Simulation summary

An In atom (bonded to 5 O; 3.78 Å from the defect) at an O vacancy holding one H (charge -1; as H on metal; the missing O was bonded to 1 In and 2 Ga; nearest metals In at 1.6 Å, Ga at 1.7 Å, Ga at 2.0 Å, Zn at 3.4 Å and In at 3.8 Å) in amorphous 1:2:1 indium-gallium-zinc oxide was studied in r2SCAN (remark: such values missed their lab check, which had only other elements; a learned potential made the glass; metals trap two of the electrons, and in HSE06 such forms are almost never as stable as charge +1), where its indium-115 quadrupolar coupling C_Q equals -248 MHz and its quadrupolar asymmetry equals 0.67. Within HSE06+D3(BJ)//r2SCAN+rVV10, a single Ta adatom on Si(111), with one H on each top Si atom (including any reaction with the surface) (remark: the same calculation in r2SCAN+rVV10 missed its lab check; it reacts with the surface, and a lower structure may well be missing) is found to have an energy released on adsorbing a free atom from vacuum (positive if exothermic) of 4.65 eV. Within r2SCAN, La/Nb co-doped tetragonal ZrO$_{2}$ (P42/nmc) with 6.25% La and 6.25% Nb on the cation sites (stress-free, one quasi-random Zr28La2Nb2O64 cell) (remark: the same calculation in r2SCAN+rVV10 missed its lab check) is found to have an average low-frequency dielectric constant at constant strain of 48.8, a lowest principal low-frequency permittivity at constant strain, electronic plus ionic of 21.0, an intermediate principal clamped static permittivity ε^S of 60.2 and a highest principal component of the static clamped-strain permittivity of 65.4. The etch step (*O)3ZrF + HF(g) → (*O)2ZrF2···*OH (HF adding across the Zr-O back bond; Zr in place of the reacting Si atom) on α-cristobalite SiO$_{2}$(101) at a single-silanol coverage of 4.9 groups/nm² (1.63 nm² cell) was studied in HSE06-D3(BJ)//r2SCAN+rVV10 (remark: r2SCAN+rVV10 missed its lab check on barriers; a lower adsorbed state, with the proton already passed, may exist; a lower path may exist), where its reaction barrier measured from the adsorbed initial state equals 0.38 eV. A Si-on-Mo substitution in 2H-molybdenum(IV) telluride was studied in r2SCAN+rVV10 with HSE06 band edges (remark: a charge may not be stable), where its charge-state transition level (0/+) referenced to the VBM equals 0.33 eV, its donor ionization energy (0/+) equals 0.86 eV, its charge-state transition level (2-/-) referenced to the VBM equals 1.09 eV and its charge-state transition level (2-/-) under the CBM equals 0.10 eV. Within CCSD(T)//ωB97X-D3(BJ), neutral loss of OH on electron ionization of gaseous NiCl(OH) (products: NiCl⁺ + OH + 2 e⁻) (remark: not checked against measurements) is found to have a thermochemical threshold at 0 K of 13.11 eV. An O atom (of a hydroxyl; neighbours Ga at 1.88 Å (which has 4 O), Ga at 2.06 Å (6 O), In at 2.57 Å (6 O); H at 1.015 Å; 1.01 Å from the defect) at interstitial H (charge -1; as a hydroxyl; nearest metals Ga at 2.4 Å, Ga at 2.5 Å, Ga at 2.7 Å, In at 2.8 Å and Ga at 2.9 Å) in glassy InGaZnO$_{4}$ was studied in HSE06 on r2SCAN geometries (remark: such values missed their lab check; a learned potential made the glass; it may ionize in a larger cell; metals trap two of the electrons, and in HSE06 such forms are almost never as stable as charge +1), where its ¹⁷O quadrupole coupling constant (C_Q) equals 4.68 MHz and its quadrupolar asymmetry equals 0.60. Within r2SCAN, a Ga-on-Hf substitution complexed with a Si-on-Hf substitution in ordered Hf$_{0.5}$Zr$_{0.5}$O$_{2}$ in No. 7 (polar orthorhombic phase, Hf and Zr in alternate (001) planes, charge -1, atom: O with 1 Si at 1.66 Å, 1 Ga at 1.93 Å and 1 Zr at 2.23 Å, 1.7 Å from the defect) is found to have a net Bader charge on O in the ground state of -1.48 e and a shift in the QTAIM atomic charge of O from its value in the defect-free crystal of -0.15 e. the gas-phase reaction TiCp(OMe)3 + NH3 → TiCp(NH2)(OMe)2 + MeOH was studied in PBE0-D3(BJ), where its imaginary frequency of the transition state (absolute value) equals 804 cm-1, its internuclear distance of the partially broken N-H bond in the activated complex equals 1.332 Å, its internuclear distance of the partially broken Ti-O bond in the activated complex equals 2.185 Å, its O-H distance of the forming bond at the TS equals 1.144 Å and its Ti-N distance of the forming bond at the TS equals 2.136 Å. Within r2SCAN molecular dynamics, one impact of a neutral 8 eV He atom on pristine W(100) (incident along the normal, on a line that passes 0.42 Å from W at the top and 1.76 Å from W 1.5 Å below the top, slab at 0 K, depths below the host's highest atom, negative above it) (remark: one trajectory, not a mean) is found to have a depth z of the projectile 20.2 fs into the simulation of -1.82 Å, a depth z of the projectile 23.7 fs into the simulation of -2.35 Å, a depth z of the projectile 27.1 fs into the simulation of -2.89 Å, a depth z of the projectile 30.6 fs into the simulation of -3.43 Å and a depth z of the projectile 34 fs into the simulation of -3.97 Å. Within HSE06-D3(BJ)//r2SCAN+rVV10, the ligand transfer F* + Hhfac → hfac* + HF, which hands hfac to a top In atom (originally bonded to 3 O and 3 F) on fluorinated In$_{2}$O$_{3}$(111) surface of the bixbyite phase at a F coverage of 3.4 nm⁻² (1.78 nm² cell) (remark: not checked against measurements; the ligand ends on another atom) is found to have a ΔE (separated reactants → separated products) of -0.43 eV. Al on Sc's site in cubic Sc2O3 in Ia-3 (charge 0, on the Sc site with 6 O at 2.12 Å, atom: Sc with 6 O at 2.11 to 2.13 Å, 4.9 Å from the defect) was studied in r2SCAN, where its net Bader charge on Sc in the ground state equals 2.08 e and its shift in the QTAIM atomic charge of Sc from its value in the defect-free crystal equals 0.00 e. the gas-phase reaction ZnCl(SMe) → ZnCl + SMe was studied in a collision-limit estimate on ωB97M(2)//PBE0-D3(BJ) (remark: not checked against measurements), where its upper bound on log10(k∞/s⁻¹) at 200 °C equals -17.8, its upper bound on log10(k∞/s⁻¹) at 300 °C equals -11.6 and its upper bound on log10(k∞/s⁻¹) at 400 °C equals -7.3. Within ωB97X-D3(BJ), gaseous pyridine⁺ (doublet, cation of: pyridine) is found to have a zero-point energy of 2.384 eV. The reaction O-H* + HfI4 → O-HfI3* + HI at a full inhibitor layer of butylphosphonic acid (bound by BuPO3H2 + OH* → PC4H10O3* + H2O; 3.3 per nm²), less one molecule per cell, on OH-terminated amorphous HfO$_{2}$ (6.7 OH nm⁻²) (1.19 nm² cell) was studied in r2SCAN+rVV10 (remark: not checked against measurements; one patch of a glass that a learned potential made), where its reaction energy between isolated reactants and isolated products equals -0.26 eV. H$_{2}$O$_{2}$ on bare beta-Ga$_{2}$O$_{3}$(010) (coverage 0.73 per nm², intact) was studied in r2SCAN+rVV10 (remark: the surface is metastable, as it has a lower form; at best metastable, as a reacted form is lower in r2SCAN+rVV10), where its shortest O-Ga bond length between adsorbate and surface equals 2.07 Å, its shortest O-H···O hydrogen bond length, from the adsorbate's H to the acceptor equals 1.64 Å, its largest Δd(O-H) on adsorption equals 0.062 Å and its largest change in O-O bond length on adsorption equals 0.023 Å.